compound & method & remark & result \\
\hline
crystalline Cr3Mo on amorphous ZrO2 & r²SCAN & a learned potential made the glass; this method failed its lab check & EWF 3.883 eV \\
crystalline Zr on amorphous HfO2 with 2 O/nm² between them & r²SCAN & a learned potential made the glass; this method failed its lab check & EWF 3.547 eV \\
film of Mo$_{3}$Re on amorphous HfO$_{2}$ & r²SCAN & a learned potential made the glass; this method failed a lab check: effective work function on HfO₂ & EWF 3.801 eV \\
Al3Be on amorphous HfO2 & r²SCAN & a learned potential made the glass; this method failed a lab check: effective work function on HfO₂ & EWF 3.393 eV \\
film of largely disordered Cr$_{3}$Ba on amorphous HfO$_{2}$, with 7 O/nm² at the interface & r²SCAN & a learned potential made the glass; this method failed its lab check & EWF 3.530 eV \\
Al3Zr on amorphous SiO2 & r²SCAN & a learned potential made the glass & EWF 4.022 eV; separated-electrode WF 4.108 eV; unrelaxed work of separation 0.817 J m⁻² \\
film of crystalline Mo$_{3}$WC$_{4}$ on amorphous ZrO$_{2}$, with 7 O/nm² at the interface & r²SCAN & a learned potential made the glass; this method failed its lab check & EWF 4.436 eV \\
film of FeMo on amorphous ZrO$_{2}$ & r²SCAN & a learned potential made the glass; this method failed a lab check: effective work function on HfO₂ & EWF 4.110 eV \\
film of Au$_{3}$Ni on amorphous Al$_{2}$O$_{3}$ & r²SCAN & a learned potential made the glass; this method failed a lab check: effective work function on HfO₂ & EWF 4.965 eV \\
film of Al$_{3}$W on amorphous HfSiO$_{4}$ & r²SCAN & a learned potential made the glass; this method failed a lab check: effective work function on HfO₂ & EWF 3.878 eV \\
film of largely disordered BaNi on amorphous ZrO$_{2}$ & r²SCAN & a learned potential made the glass; this method failed its lab check & EWF 3.520 eV \\
crystalline AlCr on amorphous ZrO2 with 4.5 O/nm² between them & r²SCAN & a learned potential made the glass; this method failed its lab check & EWF 3.676 eV \\
film of crystalline Nb$_{3}$HfC$_{4}$ on amorphous Al$_{2}$O$_{3}$, with 4.5 O/nm² at the interface & r²SCAN & a learned potential made the glass; this method failed its lab check & EWF 4.134 eV \\
film of crystalline Ni$_{3}$Ta on amorphous HfSiO$_{4}$, with 7 O/nm² at the interface & r²SCAN & a learned potential made the glass; this method failed its lab check & EWF 4.853 eV \\
film of largely disordered Mo$_{3}$Ca on amorphous ZrO$_{2}$, with 7 O/nm² at the interface & r²SCAN & a learned potential made the glass; this method failed its lab check & EWF 3.487 eV \\
film of crystalline Zr$_{3}$TaN$_{4}$ on amorphous ZrO$_{2}$ & r²SCAN & a learned potential made the glass; this method failed its lab check & EWF 3.447 eV \\
crystalline NbZrN2 on amorphous HfSiO4 with 2 O/nm² between them & r²SCAN & a learned potential made the glass; this method failed its lab check & EWF 4.455 eV \\
film of crystalline ReTa on amorphous Al$_{2}$O$_{3}$, with 7 O/nm² at the interface & r²SCAN & a learned potential made the glass; this method failed its lab check & EWF 5.003 eV \\
crystalline Ti3ZrN4 on amorphous ZrO2 & r²SCAN & a learned potential made the glass; this method failed its lab check & EWF 3.815 eV \\
film of crystalline Nb$_{3}$Ru on amorphous HfO$_{2}$, with 2 O/nm² at the interface & r²SCAN & a learned potential made the glass; this method failed its lab check & EWF 4.010 eV \\
film of largely disordered Zr$_{3}$Ru on amorphous HfSiO$_{4}$, with 2 O/nm² at the interface & r²SCAN & a learned potential made the glass; this method failed its lab check & EWF 3.518 eV \\
film of crystalline Hf$_{3}$MoC$_{4}$ on amorphous Al$_{2}$O$_{3}$ & r²SCAN & a learned potential made the glass; this method failed its lab check & EWF 3.920 eV \\
film of largely disordered PdTi on amorphous ZrO$_{2}$, with 7 O/nm² at the interface & r²SCAN & a learned potential made the glass; this method failed its lab check & EWF 3.831 eV \\
film of largely disordered Mo$_{3}$Sr on amorphous HfO$_{2}$, with 4.5 O/nm² at the interface & r²SCAN & a learned potential made the glass; this method failed its lab check & EWF 3.606 eV \\
film of Mo$_{3}$Ir on amorphous HfO$_{2}$ & r²SCAN & a learned potential made the glass; this method failed a lab check: effective work function on HfO₂ & EWF 3.955 eV \\
crystalline TiVN2 on amorphous ZrO2 with 7 O/nm² between them & r²SCAN & a learned potential made the glass; this method failed its lab check & EWF 3.866 eV \\
film of crystalline Au$_{3}$Ta on amorphous HfO$_{2}$, with 2 O/nm² at the interface & r²SCAN & a learned potential made the glass; this method failed its lab check & EWF 4.750 eV \\
largely disordered TiZr on amorphous HfO2 with 7 O/nm² between them & r²SCAN & a learned potential made the glass; this method failed its lab check & EWF 3.639 eV \\
film of In$_{3}$Ru on amorphous ZrO$_{2}$ & r²SCAN & a learned potential made the glass; this method failed a lab check: effective work function on HfO₂ & EWF 3.964 eV \\
film of largely disordered Ta$_{3}$Ba on amorphous Al$_{2}$O$_{3}$, with 2 O/nm² at the interface & r²SCAN & a learned potential made the glass; this method failed its lab check & EWF 3.098 eV \\
largely disordered Ti3Ni on amorphous HfO2 & r²SCAN & a learned potential made the glass; this method failed its lab check & EWF 3.564 eV \\
film of Ti$_{3}$Co on amorphous ZrO$_{2}$ & r²SCAN & a learned potential made the glass; this method failed a lab check: effective work function on HfO₂ & EWF 3.698 eV \\